Computed values

crystal, space group, system, method, remark, result
In3Al2P3As2, Imm2, "neutral Al-site vacancy (V_Al) (next to 2 As and 2 P), 30-atom cell, from the pure elements", PET-OMAD-S (machine-learned potential), -, E_form 4.1 eV
Pt4CuSn(010), C2/m, 9.4 Å film, HSE, -, WF 5.3 eV
Sc2PBi, R-3m, "La incorporated on the Sc sublattice (La_Sc), 1 in 14", r²SCAN, -, energy of substitution 0.0 eV
Ba5Mg, C2/m, -, r²SCAN+D3(BJ), -, electronic density of states near the Fermi level (within about 0.2 eV) 1.427 states/eV per atom
YbCoIn5, P4/mmm, "neutral Yb vacancy, 28-atom cell", r²SCAN+rVV10, "doubtful: the average over energy may be far from the value at the Fermi level itself, and can even change the other way", electronic density of states near the Fermi level (within about 0.4 eV) 1.170 states/eV per atom
YMn2Si, R3m, -, GGA-PBEsol, -, calculated energy gap 0.0 eV
Ag2Cu3Al8, Cmmm, "Pt incorporated on the Ag sublattice (Pt_Ag), 1 in 4", r²SCAN, -, electronic density of states near the Fermi level (within about 0.4 eV) 0.243 states/eV per atom
Fe3Pt2Pd(101), P4/mmm, 10.4 Å film, r²SCAN, doubtful: it includes the strain energy of another functional's geometry, surface formation energy 2.1 J m⁻²
Sr2OsH6, Fm-3m, "neutral Os self-interstitial (Os_i), 72-atom cell, from the pure elements", PET-OMat-S (machine-learned potential), -, E_form 3.8 eV
CrZn7Ir, Imm2, -, r²SCAN, -, atomic volume 14 Å³/atom
Sc8Te3S5Se2, P1, -, GGA-PBEsol, -, atomic volume 21 Å³/atom
CdHgZnSe3(010), Cm, 10.5 Å film, LDA, -, ionization potential (IP) 5.6 eV